Crystal, Space group, System, Method, Remark, Result
[Fe(NH3)2(H2O)4]³⁺ in aqueous solution, -, "octahedral sextet, five unpaired electrons", B3LYP-D4/C-PCM with no outer waters, -, bond length from Fe to ammonia 2.099 Å; shortest bond length from Fe to water 2.057 Å; longest bond length from Fe to water 2.077 Å
W, Im-3m, Mn on W's site at the top of the slip by 1/2[11-1] on (112), r²SCAN, -, magnetic moment of Mn (on the site nearest the fault plane) 3.20 μB; magnetic moment of Mn (far from the fault) 3.11 μB
Ca2 Mg1 Pd2, No. 71, "grain-boundary-free, perfectly rough surfaces (p = 0), orientationally averaged", RPBE + a Boltzmann size-effect model, not checked against measurements; its bulk resistivity comes from a calculation that missed its lab check, thin-film resistivity at 295 K (5 nm thick) 20.6 μΩ cm; thin-film resistivity at 295 K (10 nm thick) 14.2 μΩ cm; thin-film resistivity at 295 K (20 nm thick) 10.5 μΩ cm; thin-film resistivity at 295 K (50 nm thick) 8.17 μΩ cm
gas-phase reaction OCHNCO → NCHO + CO, -, -, rev-vdW-DF2//PBE0-D3(BJ), not checked against measurements, reaction enthalpy at 298 K 394.8 kJ/mol
cubic indium oxide, -, "substitutional N on the O site (N_{O}), charge 0, spin 1/2, about C1 symmetry, nucleus: In with 1 N at 2.13 Å and 5 O at 2.17 to 2.25 Å, 2.13 Å from the atom with the most spin", DD-PBE0 on HSE06 geometries, the isotropic part lacks core polarization, isotropic ¹¹⁵In hyperfine coupling a -191 MHz; axial ¹¹⁵In hyperfine coupling b (A∥ = a + 2b) -1.64 MHz
α-cristobalite SiO2(101) slab with single (Q3) silanols at a coverage of 4.9 nm⁻², -, "surface O atom (bonded to Si, and to Ge of the adsorbate; 0.1 Å below the adsorbate-free surface's top heavy atom) beside the adsorbed product of the step Ge-O-H* + Hf(NMe2)4 → Ge-O-Hf(NMe2)3* + HNMe2 (earlier: GeCl4 binds at O-H and loses Cl as HCl, then H2O replaces the grafted group's Cl with OH, releasing HCl (three times)), adsorbed at an areal density of 0.61/nm²", PBEsol ΔSCF on r2SCAN+rVV10 geometries, "its lab check passed, but had no case like this; the product may have lower forms", "core-level O 1s binding energy (from the vacuum level of the adsorbate-free surface, calibrated to one measured line) 537.35 eV; core-level O 1s binding-energy shift (relative to the substrate's own line) -0.59 eV"
OH⁻-induced splitting of the Si–N bond of the water-solvated silicon nitride cluster SiF3-NHSi(OH)3, -, "1 M etchant, 3 more waters treated explicitly, associative channel", r2SCAN-D4/SMD//B3LYP-D4, this method missed its lab check; the change with temperature is unreliable; ωB97M-V's Si-N barriers are far below those from measured etch rates, "log10 of the Eyring rate per bond in s⁻¹ (80 °C, 1 mol/L of etchant) 4.4"
prereaction adduct in the vapor-phase silylation YCl3 + Si2H6 → Y(SiH3)Cl2 + SiH3Cl, -, singlet state, ωB97X-D3(BJ), -, entropy at 298 K and 1 bar relative to the separated reactants -150.7 J/(mol K); Y-H distance (additional bond between the two reactants) 2.38 Å; Y-H Mayer bond order (additional bond between the two reactants) 0.14; Y-Si distance (additional bond between the two reactants) 3.31 Å; Y-Si Mayer bond order (additional bond between the two reactants) 0.13; total Hirshfeld charge on the first reactant's atoms -0.21 e
Si2N2O (disilicon dinitride oxide), No. 36, "vacancy–vacancy complex (V_{O}–V_{O}), charge -1, spin 1/2, about Cs symmetry, nucleus: Si with 1 O at 1.64 Å and 3 N at 1.72 to 1.73 Å, 3.07 Å from the atom with the most spin, mean of 2 alike", PBEsol on HSE06 geometries, the isotropic part lacks core polarization, isotropic ²⁹Si hyperfine coupling a -62.5 MHz; axial ²⁹Si hyperfine coupling b (A∥ = a + 2b) -2.30 MHz
surface reaction CCHCHCHCCH2CH2CO_ads → CCHCHCHCCHCH2CO_ads + H_ads on single-crystal Rh(111), -, -, RPBE//rev-vdW-DF2, not checked against measurements, reaction energy (each species adsorbed separately) 0.14 eV
clean (-111) facet of m-ZrO2, -, "etch step *ZrBr + HBr(g) → *ZrBr-Br + H (on 1 O) (HBr splitting its H-Br bond; once the site has reacted with 1 HBr), 1.33 nm² surface cell", r2SCAN+rVV10, the saddle covers only a later part of the step, zero-point correction to the activation barrier (from an intermediate) 0.00 eV; zero-point correction to the transition-state energy (relative to the separated reactants) 0.02 eV
the gas-phase ion-pair formation e⁻ + IrF(NH2) → IrF⁺ + NH2⁻ + e⁻, -, -, r2SCAN-D4//ωB97X-D3(BJ), not checked against measurements; a ground state's spin is unsure, thermochemical threshold energy at 0 K 12.76 eV
dimerized Si0.5Ge0.5(100)-(2×1) with all dimer atoms singly capped by fluorine, -, "etch step F2(g) → F (on a further Si) + F (on the site's own Si and its neighbour Ge), with the surface's Si-Ge parted (the first reaction of F2 near the Si-Si back bond of (*Ge)(*GeF)(*Si)SiF), at a site with one Si that starts bonded to F at 1.59, Si at 2.35, Ge at 2.39 and Ge at 2.47 Å, 1.22 nm² cell", transition-state theory on r2SCAN+rVV10, this method missed its lab check on barriers; another bond may react more easily; one random arrangement of the alloy; the saddle may be that of another motion, "log10 of the rate of crossing the barrier in s⁻¹ (from the gas at 1 Torr, per free site, 250 °C) 4.9; log10 of the rate of crossing the barrier in s⁻¹ (from the gas at 1 Torr, per free site, 600 °C) 4.6"
amorphous InGaZnO4 (cooled at 3 K/ps), -, "Ga atom (neighbours O at 1.81, 1.88, 1.90 and 1.90 Å; nearest metal Ga at 3.08 Å; 2.2 Å from the defect) at interstitial H (charge 0; as H on metal; nearest metals Zn at 1.7 Å, Ga at 2.2 Å, Ga at 2.7 Å, In at 2.9 Å and Zn at 3.2 Å)", LAK on r2SCAN geometries, a learned potential made the glass; the isotropic part lacks core polarization; this form is never the stable one in HSE06, isotropic ⁶⁹Ga hyperfine coupling -69.6 MHz; principal ⁶⁹Ga hyperfine value (smallest in size) -66.6 MHz; principal ⁶⁹Ga hyperfine value (middle in size) -70.4 MHz; principal ⁶⁹Ga hyperfine value (largest in size) -71.8 MHz
V_O + H near the interface of a-SiO2 on a-InGaZnO4, -, at a depth of 3.3 Å in amorphous InGaZnO4 from interface 1, TASK, one site in one model; shallow levels aren't counted; the passivant doesn't stay bonded at the defect; includes a wider rearrangement of the stack; its depth differs with its charge, stable charge with the Fermi level at the VBM of amorphous InGaZnO4 3 e; stable charge with the Fermi level at the CBM of amorphous InGaZnO4 1 e
amorphous HfO2 surface bearing 6.7 OH groups per nm², -, "reaction [C6H5S]* + HfCl4 → Cl* + [C6H5S]HfCl3 at a full inhibitor layer of benzenethiol (bound by PhSH + OH* → C6H5S* + H2O; 4.2 per nm²), less one molecule per cell,, 1.19 nm² supercell", ωB97M-V//r2SCAN+rVV10, not checked against measurements; in the adsorbed product the ligand only bridges to the surface; one patch of a glass that a learned potential made, reaction energy (from the separated reactants to the adsorbed products) -0.99 eV